Calculated properties

H-terminated Si(111) (initially one H per surface Si) with 2.6 H atoms per nm² replaced by I, recoil ejection of I from the surface, I knocked outward at 0° to the surface normal, no atom higher, 1 I-Si bond to the substrate, 1.15 nm² supercell at 0 K by RPBE on r²SCAN geometries (remark: the same calculation in r2SCAN missed its lab check on differences between elements' cohesive energies) -> unrelaxed binding energy of I (cost of removal as a neutral atom, all atoms fixed) 2.76 eV